DFT results

Compound, Space group, Functional, Length of lattice vector a [Å], b [Å], Cell parameter along the c axis [Å]
Gd2Co3Si5, Ibam, PBE+U, 9.552, 11.35, 5.573